Crystal; System; Functional; Remark; Result
near-interface trivalent silicon (two N back bonds, one O back bond), Si₄O₅N₂ on Si(001); 4.1 Å into the amorphous Si4O5N2 from interface 1, total charge 0, reaction: Si-H + H2O → Si-OH + H2; DFT (r2SCAN); "one path at one site in one model; an end point may not be fully relaxed; not checked against measurements"; "ΔE_IS relative to a lone neutral passivated DB and H₂O gas -0.28 eV; final-state energy minus the summed energies of the separate neutral passivated site and gas-phase H₂O molecule -2.21 eV"
Si dangling bond with two Ge back bonds and one Si back bond near the interface between a HfO₂/SiO₂ stack and Si₀.₇₅Ge₀.₂₅(001) strained to the Si lattice constant; 0.6 Å into the Si0.75Ge0.25 from interface 4, the lower (001) face of Si0.75Ge0.25 against SiO2, total charge 0, reaction: Si-F + H2O → Si-OH + HF; r2SCAN+rVV10; "one path at one site in one model; not checked against measurements"; "ΔE_IS relative to a lone neutral passivated DB and H₂O gas 0.01 eV; transition-state energy relative to the isolated neutral passivated site and gas-phase H₂O 1.60 eV; final-state energy minus the summed energies of the separate neutral passivated site and gas-phase H₂O molecule 0.27 eV"